Computed values

Compound; Case; Theory; Remark; Electric quadrupole coupling constant C_Q of the O-17 nucleus [MHz]; Electric field gradient asymmetry parameter
melt-quenched amorphous InGaZnO₄ (quench rate 270 K/ps); "O atom (bonded to 2 In and 1 Ga; 3.73 Å from the defect) at interstitial H (charge +1; as a hydroxyl; nearest metals In at 2.5 Å, Zn at 2.5 Å, Zn at 2.7 Å, Zn at 2.7 Å and In at 2.7 Å)"; r2SCAN meta-GGA; "such values missed their lab check; a learned potential made the glass"; 5.97; 0.48